Computed values

We ran WC on ScZrBi in I4/mmm, No. 139 and found that its density of states within about 0.2 eV of the Fermi level is 1.028 states/eV per atom.
When PtSi in P4/nmm is calculated with MS1, the density of states within about 0.2 eV of the Fermi level is 0.122 states/eV per atom.
We ran HSE06 hybrid DFT on YCu₂Sn in Fm3̄m, No. 225 and found that its density of states within about 0.2 eV of the Fermi level is 0.224 states/eV per atom, its mean Fermi velocity is 10.73 10⁵ m/s, its shear modulus (Hill average) is 39.59 GPa, its Young's modulus (Hill average) is 103.7 GPa, its elastic constant C11 is 147.2 GPa and its elastic constant C12 is 55.09 GPa.
We ran r2SCAN meta-GGA on Co₄ZrTaSi₄ in Cmmm, No. 65 and found that its density of states within about 0.2 eV of the Fermi level is 0.405 states/eV per atom.
When VTa₂B₂ in P4/mbm, No. 127 is calculated with r²SCAN-L, the density of states within about 0.2 eV of the Fermi level is 0.315 states/eV per atom.
When MgAgPdZn in F4̄3m, No. 216 (using the MgRhPdZn cell parameters) is calculated with WC, the density of states within about 0.2 eV of the Fermi level is 0.304 states/eV per atom and the mean Fermi velocity is 11.30 10⁵ m/s.
When Au is calculated with r2SCAN meta-GGA, the density of states within about 0.2 eV of the Fermi level is 0.270 states/eV per atom, the mean Fermi velocity is 14.27 10⁵ m/s, the Drude plasma energy (mean over directions) is 9.124 eV and the resistivity times mean free path, ρλ (mean over directions) is 8.543 10⁻¹⁶ Ω m². Experiment gives it a plasma energy of 8.7 eV.
We ran r²SCAN+SOC on TiTaGaC in P3̄m1, No. 164 and found that its density of states within about 0.2 eV of the Fermi level is 0.284 states/eV per atom.
When Lu2AsBi in R-3m is calculated with HISS, the density of states within about 0.2 eV of the Fermi level is 0.096 states/eV per atom.
When CoCu₂In₂ in P3m1, No. 156 (external pressure of 16 GPa) is calculated with DFT-LDA, the density of states within about 0.2 eV of the Fermi level is 0.633 states/eV per atom and the largest spin moment on one atom is 0.000 μB.
When Ba₂IrO₄ in I4/mmm, No. 139 (sheared by +1.2% between the [100] and [001] axes) is calculated with HSE06 hybrid DFT, the density of states within about 0.2 eV of the Fermi level is 0.394 states/eV per atom, the energy relative to the unstrained cell is 0.304 meV/atom and the shear stress is 0.549 GPa.
We ran DFT (PBEsol) on PtGeTe in Pmn21 and found that its density of states within about 0.2 eV of the Fermi level is 0.166 states/eV per atom, its shear modulus (Hill average) is 54.51 GPa, its Young's modulus (Hill average) is 141.7 GPa, its Drude plasma energy (mean over directions) is 2.261 eV, its resistivity times mean free path, ρλ (mean over directions) is 57.25 10⁻¹⁶ Ω m² and its Poisson's ratio (Hill average) is 0.299.